Calculated properties

DD-PBE0 on HSE06 geometries run on wurtzite gallium nitride, cadmium–iron defect pair (Cd_Ga–Fe_Ga), charge 0, spin 2, about C1 symmetry, nucleus: Ga with 4 N at 1.93 to 1.97 Å, 3.19 Å from the atom with the most spin finished: C_Q(⁶⁹Ga) = 10.9 MHz, spin density integrated over the atom's Voronoi cell = 0.011 electrons
DD-PBE0 on HSE06 geometries run on monoclinic gallium oxide, magnesium–sulfur defect pair (Mg_Ga–S_O), charge 0, spin 1/2, on the O site with 3 Ga at a mean 1.91 Å and the Ga site with 6 O at a mean 2.00 Å, about C1 symmetry, nucleus: Ga with 6 O at 1.92 to 2.07 Å, 3.19 Å from the atom with the most spin (remark: this charge is never the stable one) finished: C_Q(⁶⁹Ga) = 10.0 MHz, spin density integrated over the atom's Voronoi cell = -0.003 electrons